At the HSE06 level, the calcium lanthanum nickel oxide Ca2La2NiO7 (C2) shows a calculated energy gap of 3.00 eV.

At the r2SCAN+rVV10 level, V3O6(AsO4) (P-4m2) shows a heat of formation of -2.18 eV per atom.

According to r2SCAN+U ΔSCF, scaled to measurement, Sr3Lu(BO3)3 (Cmc2_1) (remark: in a strongly distorted host) has an estimated lowest 4f→5d absorption energy of Ce³⁺ of 3.19 eV.

At the r2SCAN level, Th2CTe (R-3m) shows a shear modulus μ of 57 GPa and a Young's modulus of elasticity of 145 GPa.

According to r2SCAN, CsBaCaH3S (P4/nmm) has a heat of formation of -1.05 eV per atom.

According to HSE06, NaLaMgTeO6 (Pc) has a calculated energy gap of 4.88 eV.

According to HSE06, the tin tantalum oxide Sn3Ta4O16 (I-43m) has an atomic volume of 14.0 Å³ per atom.

According to r2SCANh, Cd15PbGe8Si8P32 (P1) has a calculated band gap in the presence of spin-orbit coupling of 1.08 eV, a density of 4.37 g/cc and a signed distance to the hull of all other phases (positive above) of 38 meV atom⁻¹.

According to r2SCAN, Ir4B3 (Immm) has a K_0 of 294 GPa.

According to r2SCAN, the thorium zirconium antimonide ThZrSb (P4/nmm) has a density of 9.06 g/cc, a cohesive energy of 5.51 eV per atom and a N(E_F) of 0.594 per eV per atom.

According to r2SCAN+rVV10, the calcium thorium fluoride Ca3Th3F16 (P321) has a magnetic moment per atom of 0.00 μB per atom.

At the r2SCAN+rVV10 level, the (110) face of copper tantalum telluride Cu3TaTe4 (Fmm2) shows an ionization energy of 5.06 eV.